## Pd3NiSr4Se8 (C2/m, No. 12)
r²SCAN results
volume: 26 Å³ per atom